First-principles data

Calculations on octasulfur monoxide (#29) with r2SCAN+D3(BJ) yield a computed E_g^dir of 2.615 eV.